Relaxed structures from a DFT study of interstitial C near the interface of Al2O3 on 4H-SiC(0001)

They can include metastable forms and reference structures, such as a clean host or a free molecule. Learned potentials proposed many of the starting structures, and made any amorphous part.

A periodic cell (Al50C76H4O81Si75, charge -3, net moment 1 μB), relaxed in HSE06:
286
Lattice="11.0974 0 0 -0.4268 11.0892 0 0.2194 0.2714 24.2736" pbc="T T T"
C 8.158 0.804 0.13
C 4.261 4.419 0.145
C 0.433 8.221 0.192
C 5.604 9.64 0.234
C 2.605 10.413 0.25
C 0.003 0.145 0.311
C 5.174 1.506 0.343
C 2.142 2.344 0.343
C 10.312 3.102 0.293
C 7.311 3.74 0.291
C 6.472 6.686 0.253
C 3.405 7.333 0.312
C 8.655 8.933 0.293
C 1.252 5.242 0.41
C 9.44 5.994 0.464
Si 6.492 0.286 0.817
Si 8.598 2.516 0.819
Si 5.59 3.252 0.837
Si 4.784 6.116 0.806
Si 6.884 8.414 0.83
Si 0.894 9.94 0.816
Si 3.447 1.03 0.854
Si 7.716 5.454 0.917
Si 1.627 6.994 0.91
Si 3.923 9.337 0.903
Si 8.972 10.7 0.887
Si 0.425 1.856 0.953
Si 2.616 4.038 0.962
Si 9.895 7.719 0.982
Si 10.67 4.744 1.092
C 4.73 6.196 2.739
C 6.446 0.292 2.752
C 3.433 1.057 2.773
C 0.459 1.81 2.84
C 8.579 2.513 2.767
C 5.577 3.263 2.766
C 2.592 4.023 2.838
C 7.712 5.472 2.819
C 1.721 6.97 2.806
C 6.888 8.435 2.753
C 3.875 9.159 2.775
C 0.87 9.934 2.759
C 8.985 10.669 2.797
C 10.692 4.746 2.929
C 9.865 7.71 2.856
Si 1.734 0.557 3.404
Si 9.841 1.299 3.425
Si 6.866 2.024 3.375
Si 3.882 2.774 3.41
Si 6.004 4.976 3.409
Si 3.026 5.746 3.415
Si 8.144 7.202 3.421
Si 5.173 7.927 3.368
Si 2.149 8.702 3.399
Si 10.274 9.447 3.418
Si 7.288 10.16 3.4
Si 4.306 10.913 3.382
Si 0.89 3.515 3.475
Si 8.972 4.229 3.451
Si 0.031 6.481 3.48
C 1.739 0.55 5.308
C 9.844 1.298 5.327
C 6.857 2.026 5.292
C 3.877 2.771 5.314
C 8.984 4.241 5.343
C 6.002 4.989 5.31
C 3.023 5.738 5.317
C 8.14 7.206 5.32
C 5.157 7.939 5.284
C 2.164 8.687 5.304
C 10.276 9.437 5.317
C 7.285 10.157 5.303
C 4.298 10.9 5.287
C 0.893 3.511 5.356
C 0.035 6.473 5.358
Si 6.432 0.3 5.912
Si 3.445 1.043 5.917
Si 0.461 1.779 5.94
Si 8.554 2.519 5.942
Si 5.587 3.263 5.924
Si 2.602 4.008 5.942
Si 7.708 5.481 5.94
Si 4.731 6.223 5.932
Si 1.745 6.964 5.947
Si 9.845 7.711 5.94
Si 6.857 8.437 5.928
Si 3.877 9.175 5.914
Si 0.887 9.917 5.93
Si 8.99 10.66 5.93
Si 10.699 4.741 5.956
C 6.425 0.297 7.801
C 3.448 1.044 7.805
C 0.464 1.775 7.827
C 8.55 2.52 7.832
C 5.591 3.27 7.815
C 2.601 4.005 7.832
C 10.699 4.737 7.839
C 7.716 5.487 7.824
C 4.73 6.223 7.824
C 1.744 6.951 7.835
C 9.846 7.708 7.818
C 6.854 8.437 7.817
C 3.874 9.176 7.814
C 0.891 9.904 7.817
C 8.99 10.657 7.816
Si 8.123 0.787 8.444
Si 5.159 1.541 8.425
Si 2.176 2.276 8.447
Si 10.266 3.002 8.444
Si 2.594 10.411 8.446
Si 10.707 11.131 8.442
Si 7.289 3.777 8.476
Si 4.311 4.495 8.453
Si 1.312 5.225 8.472
Si 9.421 5.987 8.457
Si 6.44 6.713 8.465
Si 3.449 7.454 8.459
Si 0.457 8.178 8.457
Si 8.56 8.932 8.451
Si 5.579 9.665 8.463
C 8.105 0.779 10.334
C 5.158 1.552 10.29
C 10.254 2.984 10.319
C 4.31 4.489 10.348
C 9.435 6.002 10.325
C 6.443 6.71 10.344
C 0.465 8.161 10.346
C 8.557 8.938 10.325
C 2.594 10.419 10.341
C 10.714 11.114 10.324
C 2.182 2.28 10.351
C 7.296 3.797 10.395
C 1.305 5.205 10.38
C 3.441 7.45 10.354
C 5.573 9.661 10.368
Si 3.471 1.055 10.94
Si 0.46 1.761 10.9
Si 8.539 2.499 10.908
Si 4.743 6.224 10.949
Si 8.984 10.654 10.924
Si 6.39 0.305 10.976
Si 5.592 3.258 10.958
Si 2.607 4.001 10.959
Si 10.657 4.722 10.957
Si 7.76 5.552 11.048
Si 1.738 6.924 10.975
Si 9.84 7.723 10.973
Si 6.859 8.426 11.009
Si 3.866 9.176 10.965
Si 0.898 9.877 10.956
H 0.489 1.725 12.373
H 4.714 6.2 12.438
O 10.505 4.643 12.534
O 6.185 0.394 12.603
O 3.599 1.125 12.598
O 8.432 2.407 12.556
O 5.554 3.148 12.62
O 2.749 4.005 12.631
O 1.838 6.881 12.628
O 9.741 7.892 12.617
O 6.9 8.302 12.603
O 3.767 9.279 12.606
O 0.907 9.676 12.59
O 9.065 10.727 12.551
O 7.944 5.75 12.661
Al 4.268 10.869 13.526
Al 3.895 2.811 13.608
Al 8.074 7.42 13.594
Al 6.886 2.293 13.725
Al 9.342 4.06 13.721
Al 2.038 8.493 13.684
Al 10.179 9.384 13.738
Al 9.567 1.01 13.78
Al 2.582 5.42 13.951
O 10.331 2.585 14.154
O 10.519 11.095 14.392
O 7.705 3.742 14.535
O 7.95 0.988 14.591
O 5.027 1.793 14.609
O 8.705 8.848 14.639
O 2.734 10.168 14.58
O 2.073 1.752 14.735
O 3.909 4.339 14.738
O 2.927 7.086 14.704
O 0.498 8.702 14.757
Al 1.15 11.101 14.836
O 1.248 4.596 14.91
Al 0.73 2.847 15.042
O 9.737 5.168 15.099
O 5.211 10.36 15.08
O 7.586 6.779 15.253
Al 7.81 5.074 15.764
Al 6.681 11.145 15.798
Al 0.128 5.536 15.95
Al 3.894 9.601 16.067
Al 4.705 1.404 16.301
Al 8.129 8.342 16.285
Al 4.439 4.38 16.436
Al 2.932 7.185 16.48
O 11.127 2.441 16.637
O 1.054 6.881 16.615
Al 0.45 8.623 16.6
O 0.69 10.688 16.559
O 6.219 4.278 16.67
O 6.36 1.343 16.829
O 4.586 8.031 16.788
O 2.358 8.888 16.823
O 7.412 9.989 16.88
O 3.521 11.09 17.006
O 3.986 2.788 17.148
O 9.772 8.475 17.095
O 3.265 5.548 17.231
O 8.721 5.045 17.343
Al 0.342 0.95 17.496
O 0.25 4.778 17.572
O 8.623 2.461 17.684
Al 6.935 2.824 17.686
Al 9.959 3.61 17.663
O 7.227 7.526 17.783
Al 1.992 10.457 17.872
O 1.911 1.092 18.333
Al 1.791 5.296 18.327
Al 5.41 7.834 18.406
O 10.266 0.23 18.509
Al 8.402 6.368 18.47
Al 3.191 2.228 18.639
O 0.655 9.006 18.593
Al 7.219 10.249 18.687
Al 9.977 8.85 18.901
O 5.582 9.605 18.991
O 2.216 3.669 19.1
O 7.571 0.747 19.349
Al 9.2 1.43 19.299
O 10.365 2.904 19.273
O 6.415 3.303 19.287
O 9.735 7.116 19.37
O 2.721 10.043 19.405
O 5.616 6.352 19.521
O 3.747 7.811 19.503
O 4.517 1.345 19.56
O 1.591 6.487 19.626
O 8.41 9.362 19.635
Al 2.031 8.344 19.692
Al 4.306 10.606 19.79
O 8.107 5.381 19.884
Al 0.771 3.188 20.047
Al 6.415 4.907 20.146
Al 5.503 2.474 20.678
Al 4.404 6.819 20.771
O 1.162 1.784 20.941
O 4.902 4.169 20.884
Al 9.329 6.246 20.965
O 9.585 1.02 21.139
O 0.675 4.452 21.202
O 10.439 9.653 21.162
Al 1.421 6.121 21.45
O 1.788 8.401 21.535
Al 8.598 9.275 21.453
Al 11.28 0.328 21.554
O 4.318 10.313 21.566
O 3.239 5.832 21.733
O 10.848 6.887 21.749
O 8.222 7.502 21.684
O 7.109 2.38 21.852
O 5.52 7.821 21.853
O 4.146 2.241 21.951
O 6.717 5.246 21.985
O 7.171 10.315 21.959
O 1.621 10.993 22.005
Al 2.526 1.587 22.069
O 9.32 4.646 22.114
Al 8.207 0.94 22.289
Al 3.945 4.191 22.399
Al 0.052 8.504 22.439
Al 2.766 9.773 22.445
Al 5.616 9.551 22.507
Al 7.731 3.955 22.604
Al 6.843 6.875 22.56
Al 10.938 4.213 22.773
O 11.073 0.733 23.233
O 2.204 2.955 23.19
O 9.338 9.185 23.19
O 1.114 5.439 23.297
H 5.363 1.773 23.525
C 3.671 8.385 23.515
H 9.726 6.277 23.65

A periodic cell (Al50C76H4O81Si75, charge -4), relaxed in HSE06:
286
Lattice="11.0974 0 0 -0.4268 11.0892 0 0.2194 0.2714 24.2736" pbc="T T T"
C 8.196 0.845 0.143
C 4.284 4.544 0.205
C 0.46 8.245 0.164
C 0.052 0.185 0.304
C 2.261 2.395 0.297
C 10.342 3.152 0.268
C 7.334 3.789 0.3
C 6.5 6.749 0.264
C 3.441 7.483 0.341
C 8.696 8.971 0.304
C 5.675 9.719 0.298
C 2.668 10.462 0.312
C 5.215 1.582 0.36
C 1.278 5.276 0.415
C 9.466 6.033 0.465
Si 6.527 0.342 0.839
Si 8.629 2.558 0.81
Si 4.79 6.264 0.841
Si 6.921 8.482 0.843
Si 0.953 9.973 0.783
Si 3.514 1.062 0.89
Si 0.494 1.913 0.876
Si 5.61 3.326 0.851
Si 7.735 5.507 0.916
Si 1.695 7.04 0.873
Si 3.98 9.331 0.905
Si 9.017 10.745 0.885
Si 2.65 4.098 0.988
Si 9.938 7.759 0.985
Si 10.703 4.786 1.086
C 6.481 0.354 2.777
C 3.476 1.108 2.803
C 0.51 1.861 2.795
C 8.614 2.562 2.764
C 5.606 3.321 2.781
C 7.74 5.52 2.822
C 4.76 6.259 2.771
C 1.751 7.015 2.798
C 6.922 8.48 2.774
C 3.914 9.221 2.812
C 0.901 9.973 2.751
C 9.021 10.712 2.797
C 2.622 4.068 2.854
C 10.722 4.79 2.925
C 9.897 7.752 2.859
Si 1.77 0.598 3.387
Si 9.885 1.347 3.399
Si 6.898 2.077 3.379
Si 3.914 2.822 3.422
Si 9.002 4.277 3.444
Si 6.029 5.033 3.414
Si 3.054 5.802 3.417
Si 8.175 7.249 3.422
Si 5.2 7.989 3.387
Si 2.189 8.747 3.391
Si 10.311 9.491 3.411
Si 7.319 10.21 3.4
Si 4.342 10.957 3.397
Si 0.921 3.557 3.467
Si 0.069 6.527 3.472
C 1.764 0.593 5.302
C 9.878 1.341 5.312
C 6.887 2.076 5.298
C 3.904 2.818 5.325
C 9.011 4.285 5.34
C 6.029 5.035 5.318
C 3.047 5.782 5.323
C 8.169 7.248 5.324
C 5.186 7.985 5.303
C 2.189 8.729 5.308
C 10.303 9.476 5.316
C 7.315 10.203 5.307
C 4.328 10.948 5.304
C 0.918 3.551 5.353
C 0.062 6.513 5.357
Si 6.46 0.346 5.91
Si 3.471 1.086 5.914
Si 0.488 1.818 5.933
Si 8.585 2.561 5.932
Si 5.615 3.309 5.925
Si 2.626 4.052 5.94
Si 10.725 4.782 5.949
Si 7.736 5.524 5.937
Si 4.755 6.269 5.932
Si 1.769 7.008 5.946
Si 9.873 7.751 5.934
Si 6.886 8.48 5.927
Si 3.902 9.22 5.915
Si 0.913 9.958 5.923
Si 9.02 10.702 5.92
C 6.45 0.337 7.8
C 3.467 1.083 7.805
C 0.485 1.812 7.824
C 8.576 2.557 7.826
C 5.612 3.309 7.818
C 2.62 4.044 7.833
C 10.72 4.774 7.837
C 7.738 5.524 7.823
C 4.749 6.261 7.826
C 1.763 6.99 7.839
C 9.868 7.744 7.816
C 6.877 8.475 7.816
C 3.895 9.215 7.818
C 0.912 9.944 7.815
C 9.014 10.696 7.812
Si 8.146 0.824 8.435
Si 5.178 1.577 8.418
Si 2.196 2.313 8.442
Si 10.288 3.038 8.438
Si 4.33 4.534 8.449
Si 8.581 8.968 8.443
Si 2.613 10.449 8.443
Si 10.729 11.168 8.44
Si 7.312 3.812 8.467
Si 1.329 5.262 8.47
Si 9.442 6.024 8.454
Si 6.459 6.749 8.457
Si 3.469 7.492 8.458
Si 0.475 8.219 8.453
Si 5.604 9.705 8.455
C 8.124 0.81 10.323
C 5.173 1.583 10.285
C 2.197 2.313 10.346
C 10.27 3.014 10.315
C 4.324 4.523 10.345
C 9.448 6.031 10.325
C 6.457 6.739 10.334
C 0.474 8.199 10.341
C 8.571 8.965 10.317
C 2.608 10.453 10.338
C 10.729 11.145 10.327
C 7.314 3.824 10.386
C 1.316 5.237 10.381
C 3.456 7.487 10.354
C 5.598 9.699 10.357
Si 3.484 1.087 10.934
Si 0.476 1.793 10.9
Si 8.555 2.525 10.899
Si 5.608 3.29 10.941
Si 2.62 4.033 10.95
Si 4.757 6.259 10.946
Si 8.996 10.679 10.911
Si 6.411 0.341 10.967
Si 10.666 4.749 10.961
Si 7.769 5.576 11.034
Si 1.745 6.964 10.963
Si 9.85 7.752 10.969
Si 6.872 8.453 10.999
Si 3.892 9.216 10.953
Si 0.914 9.908 10.963
H 0.51 1.756 12.372
H 4.733 6.232 12.434
O 8.43 2.414 12.548
O 10.489 4.646 12.535
O 9.039 10.725 12.54
O 6.21 0.454 12.602
O 3.611 1.158 12.595
O 5.57 3.174 12.605
O 2.764 4.022 12.624
O 1.801 6.922 12.608
O 9.729 7.9 12.612
O 6.896 8.306 12.592
O 3.838 9.333 12.581
O 0.92 9.704 12.595
O 7.928 5.749 12.651
Al 4.273 10.88 13.512
Al 3.964 2.842 13.564
Al 8.032 7.386 13.594
Al 6.877 2.25 13.707
Al 9.322 4.027 13.709
Al 1.964 8.462 13.698
Al 10.096 9.366 13.75
Al 9.54 0.991 13.781
Al 2.558 5.364 13.977
O 10.314 2.557 14.136
O 10.445 11.052 14.413
O 7.682 3.706 14.529
O 7.935 0.96 14.597
O 5.031 1.783 14.591
O 8.64 8.805 14.642
O 2.701 10.086 14.562
O 3.916 4.319 14.732
O 2.869 7.034 14.691
O 1.996 1.642 14.774
O 0.438 8.71 14.753
Al 1.086 11.003 14.83
O 1.225 4.524 14.915
Al 0.695 2.771 15.061
O 9.703 5.133 15.088
O 5.185 10.349 15.066
O 7.545 6.724 15.251
Al 7.798 5.019 15.774
Al 6.66 11.111 15.799
Al 0.09 5.471 15.949
Al 3.854 9.547 16.027
Al 4.684 1.367 16.282
Al 8.064 8.279 16.291
Al 4.427 4.341 16.439
Al 2.866 7.136 16.466
O 11.03 2.38 16.634
O 0.986 6.847 16.556
Al 0.371 8.576 16.614
O 0.616 10.619 16.562
O 6.201 4.228 16.702
O 4.538 7.965 16.721
O 6.339 1.308 16.83
O 2.311 8.838 16.819
O 7.37 9.937 16.872
O 3.469 11.047 16.94
O 3.935 2.75 17.098
O 9.689 8.405 17.097
O 3.22 5.494 17.206
O 8.717 4.999 17.349
Al 0.274 0.897 17.499
O 0.245 4.706 17.558
Al 9.951 3.554 17.721
O 8.572 2.458 17.82
Al 6.872 2.766 17.764
O 7.138 7.438 17.779
Al 1.957 10.437 17.814
O 1.86 1.055 18.289
Al 1.785 5.18 18.328
Al 5.34 7.76 18.356
Al 8.3 6.279 18.491
O 9.769 11.255 18.498
Al 3.171 2.16 18.601
O 0.562 8.901 18.552
Al 7.157 10.204 18.683
Al 9.897 8.773 18.915
O 5.517 9.547 18.887
O 2.222 3.596 19.116
Al 9.173 1.367 19.344
O 10.432 2.804 19.3
O 6.26 3.24 19.339
O 7.524 0.697 19.369
O 4.506 1.251 19.382
O 9.645 7.033 19.373
O 3.697 7.767 19.396
O 2.625 9.984 19.352
O 5.481 6.215 19.525
O 1.551 6.408 19.56
Al 1.963 8.259 19.566
O 8.33 9.297 19.632
Al 4.24 10.535 19.715
O 7.973 5.316 19.909
Al 0.82 3.098 20.13
Al 6.27 4.8 20.233
Al 5.466 2.259 20.734
Al 4.366 6.89 20.748
O 1.285 1.696 21.004
Al 9.24 6.201 20.968
O 9.585 0.945 21.148
O 4.782 3.886 21.127
O 10.383 9.589 21.128
O 0.663 4.43 21.209
Al 1.394 6.159 21.405
O 1.699 8.221 21.395
O 4.252 10.025 21.394
Al 8.515 9.255 21.461
Al 0.201 0.263 21.572
O 3.233 5.884 21.694
O 8.182 7.469 21.697
O 10.778 6.814 21.776
O 5.506 7.762 21.821
O 4.394 1.445 21.86
O 7.163 2.351 21.857
O 6.614 5.203 22.02
O 7.103 10.283 21.992
Al 2.706 1.355 22.09
O 9.254 4.652 22.099
O 1.553 10.805 22.052
Al 2.708 9.53 22.236
Al 8.194 0.893 22.317
Al -0.035 8.466 22.439
Al 7.686 3.926 22.612
Al 3.877 4.4 22.551
Al 6.799 6.851 22.574
Al 5.457 9.491 22.613
Al 10.878 4.327 22.761
O 2.654 2.922 23.101
O 11.074 0.749 23.226
O 9.33 9.173 23.184
O 1.193 5.4 23.284
H 5.359 1.806 23.539
C 3.743 8.536 23.47
H 9.732 6.332 23.65

A periodic cell (Al50C75H4O81Si75), relaxed in r2SCAN:
285
Lattice="11.0974 0 0 -0.4268 11.0892 0 0.2194 0.2714 24.2736" pbc="T T T"
C 8.118 0.785 0.111
C 4.245 4.374 0.095
C 2.61 10.248 0.146
C 0.013 0.008 0.25
C 6.488 6.67 0.247
C 0.437 8.144 0.17
C 5.577 9.592 0.196
C 5.131 1.457 0.284
C 2.02 2.2 0.289
C 10.255 3.048 0.287
C 7.279 3.719 0.264
C 8.723 8.93 0.265
C 1.244 5.174 0.383
C 9.426 5.958 0.438
C 3.456 7.369 0.58
Si 4.768 6.084 0.727
Si 6.436 0.245 0.807
Si 3.416 0.923 0.78
Si 8.54 2.505 0.83
Si 5.564 3.206 0.802
Si 0.924 9.814 0.834
Si 2.593 3.965 0.913
Si 7.704 5.422 0.911
Si 1.674 6.933 0.878
Si 6.837 8.399 0.857
Si 3.909 9.144 0.883
Si 0.329 1.851 1.024
Si 9.915 7.659 0.984
Si 8.873 10.739 0.952
Si 10.65 4.708 1.073
C 6.416 0.262 2.731
C 3.397 1.003 2.707
C 5.545 3.225 2.727
C 4.69 6.183 2.721
C 0.861 9.883 2.74
C 8.541 2.483 2.764
C 2.563 3.964 2.787
C 7.691 5.441 2.802
C 1.704 6.923 2.801
C 9.845 7.673 2.841
C 6.868 8.411 2.751
C 3.859 9.137 2.789
C 8.957 10.643 2.802
C 0.405 1.748 2.852
C 10.666 4.705 2.904
Si 1.716 0.509 3.402
Si 6.83 1.993 3.376
Si 3.854 2.724 3.382
Si 5.989 4.931 3.384
Si 2.998 5.693 3.404
Si 8.124 7.167 3.425
Si 5.148 7.902 3.382
Si 2.143 8.653 3.413
Si 10.258 9.405 3.421
Si 7.246 10.133 3.42
Si 4.278 10.884 3.376
Si 9.79 1.278 3.466
Si 0.864 3.48 3.472
Si 8.946 4.199 3.456
Si 0.005 6.438 3.479
C 1.718 0.516 5.294
C 9.814 1.27 5.338
C 6.831 1.998 5.283
C 3.85 2.732 5.284
C 0.871 3.477 5.341
C 8.961 4.213 5.337
C 5.975 4.96 5.285
C 3.002 5.697 5.3
C 0.015 6.441 5.349
C 8.121 7.18 5.313
C 5.137 7.908 5.284
C 2.144 8.652 5.304
C 10.256 9.409 5.307
C 7.261 10.13 5.304
C 4.274 10.873 5.277
Si 6.408 0.275 5.923
Si 3.423 1.012 5.922
Si 0.44 1.747 5.948
Si 5.557 3.231 5.92
Si 2.581 3.968 5.941
Si 7.687 5.456 5.942
Si 4.708 6.19 5.935
Si 9.827 7.682 5.948
Si 6.839 8.408 5.942
Si 3.857 9.149 5.923
Si 0.867 9.886 5.939
Si 8.968 10.63 5.947
Si 8.525 2.494 5.958
Si 10.677 4.709 5.962
Si 1.724 6.927 5.952
C 6.408 0.272 7.803
C 3.429 1.018 7.802
C 0.447 1.749 7.824
C 8.53 2.497 7.836
C 5.57 3.247 7.806
C 2.584 3.976 7.823
C 10.683 4.711 7.835
C 7.695 5.462 7.82
C 4.713 6.197 7.82
C 1.729 6.924 7.832
C 9.83 7.682 7.818
C 6.837 8.412 7.823
C 3.858 9.151 7.814
C 0.874 9.878 7.817
C 8.973 10.631 7.821
Si 5.14 1.518 8.433
Si 8.107 0.765 8.457
Si 2.159 2.25 8.454
Si 10.25 2.977 8.453
Si 7.269 3.754 8.483
Si 4.292 4.47 8.459
Si 1.298 5.198 8.474
Si 9.405 5.962 8.464
Si 6.423 6.687 8.477
Si 3.435 7.428 8.467
Si 0.444 8.152 8.466
Si 8.546 8.909 8.466
Si 5.563 9.641 8.475
Si 2.578 10.386 8.455
Si 10.692 11.107 8.453
C 8.097 0.762 10.344
C 5.145 1.532 10.294
C 10.245 2.968 10.326
C 9.423 5.981 10.328
C 8.548 8.92 10.337
C 2.583 10.396 10.348
C 10.704 11.095 10.331
C 2.169 2.258 10.354
C 7.282 3.777 10.398
C 4.295 4.468 10.35
C 1.297 5.185 10.376
C 6.432 6.69 10.358
C 3.431 7.429 10.36
C 0.458 8.14 10.354
C 5.559 9.642 10.378
Si 0.449 1.742 10.913
Si 8.529 2.486 10.917
Si 8.976 10.638 10.944
Si 6.382 0.287 10.985
Si 3.459 1.035 10.951
Si 5.578 3.24 10.972
Si 2.592 3.979 10.968
Si 10.655 4.707 10.965
Si 4.731 6.199 10.964
Si 1.731 6.899 10.984
Si 9.832 7.701 10.984
Si 6.847 8.41 11.024
Si 3.853 9.153 10.982
Si 0.887 9.859 10.966
Si 7.751 5.53 11.064
H 0.48 1.71 12.387
O 10.529 4.653 12.546
H 4.696 6.174 12.456
O 6.187 0.376 12.611
O 3.585 1.102 12.608
O 8.437 2.42 12.567
O 5.543 3.139 12.631
O 2.723 3.991 12.637
O 1.851 6.856 12.641
O 9.746 7.879 12.629
O 6.897 8.3 12.619
O 3.74 9.258 12.629
O 0.897 9.66 12.605
O 9.083 10.728 12.571
O 7.961 5.731 12.68
Al 4.28 10.875 13.538
Al 3.841 2.794 13.642
Al 8.095 7.442 13.6
Al 6.887 2.316 13.732
Al 9.338 4.093 13.719
Al 2.073 8.496 13.681
Al 10.226 9.393 13.737
Al 9.591 1.03 13.79
Al 2.594 5.455 13.928
O 10.338 2.618 14.178
O 10.572 11.121 14.397
O 7.969 1.011 14.595
O 5.027 1.797 14.618
O 7.709 3.76 14.553
O 8.739 8.885 14.643
O 2.755 10.214 14.608
O 2.125 1.836 14.725
O 3.905 4.363 14.729
O 2.959 7.121 14.716
O 0.526 8.645 14.77
Al 1.199 11.18 14.831
O 1.258 4.659 14.919
Al 0.748 2.913 15.034
O 9.735 5.215 15.112
O 5.245 10.376 15.092
O 7.589 6.827 15.262
Al 7.793 5.118 15.744
Al 6.714 11.169 15.801
Al 0.137 5.603 15.938
Al 3.931 9.644 16.078
Al 4.734 1.432 16.313
Al 8.166 8.377 16.274
Al 4.446 4.423 16.412
Al 3.016 7.224 16.483
O 0.081 2.487 16.649
O 6.222 4.335 16.647
Al 0.516 8.642 16.589
O 0.735 10.716 16.561
O 1.136 6.879 16.718
O 6.386 1.366 16.847
O 4.651 8.085 16.798
O 2.404 8.918 16.855
O 7.465 10.032 16.903
O 4.023 2.828 17.147
O 9.831 8.477 17.084
O 3.576 11.117 17.059
O 3.327 5.601 17.246
O 8.671 5.035 17.35
Al 0.377 0.978 17.478
O 8.647 2.43 17.604
Al 6.976 2.894 17.6
Al 9.94 3.643 17.601
O 0.203 4.839 17.573
O 7.289 7.568 17.798
Al 2.034 10.502 17.888
Al 1.765 5.436 18.249
O 1.945 1.14 18.332
Al 5.49 7.898 18.39
Al 8.45 6.383 18.463
O 10.328 0.325 18.573
Al 3.19 2.32 18.613
O 0.696 9.054 18.639
Al 7.275 10.305 18.695
Al 10.026 8.826 18.863
O 2.196 3.759 19.034
O 5.641 9.656 19.036
O 6.523 3.347 19.237
Al 9.198 1.524 19.259
O 10.256 3.037 19.277
O 7.606 0.78 19.432
O 9.795 7.118 19.374
O 3.779 7.891 19.5
O 2.744 10.118 19.456
O 4.508 1.418 19.623
O 5.703 6.491 19.582
O 8.487 9.395 19.619
O 1.633 6.55 19.664
Al 2.079 8.407 19.713
Al 4.348 10.669 19.778
Al 0.725 3.278 19.912
O 8.151 5.429 19.913
Al 6.46 4.974 20.071
Al 5.565 2.554 20.593
O 4.94 4.241 20.722
O 1.082 1.871 20.833
Al 4.437 6.936 20.771
Al 9.398 6.259 20.965
O 9.63 1.082 21.18
O 0.686 4.446 21.168
O 10.499 9.665 21.21
Al 0.21 0.363 21.424
Al 1.464 6.044 21.427
Al 8.653 9.297 21.408
O 4.355 10.371 21.613
O 3.307 5.91 21.747
O 10.944 6.915 21.736
O 8.263 7.531 21.703
O 1.94 8.548 21.655
O 7.085 2.418 21.831
Al 2.488 1.774 21.903
O 7.23 10.349 21.917
O 1.631 11.178 21.925
O 4.057 2.505 21.992
O 6.673 5.273 21.995
O 5.461 7.897 21.987
O 9.356 4.651 22.125
Al 8.196 0.984 22.224
Al 4.16 4.362 22.309
Al 0.198 8.501 22.408
Al 2.764 10.002 22.402
Al 5.716 9.633 22.477
Al 7.742 3.992 22.578
Al 6.853 6.913 22.554
Al 10.982 4.094 22.741
O 1.814 2.721 23.223
O 9.291 9.219 23.216
O 11.05 0.444 23.256
O 1.144 5.349 23.259
H 5.355 1.732 23.465
H 9.72 6.242 23.626
